DFT results

## InPS2Se2 in P1
LDA results
remark: doubtful
effective mass of electrons: 0.24 mₑ

## MoMn3Te8 in R-3m
HSE06 results
theoretical bandgap energy: 0.0 eV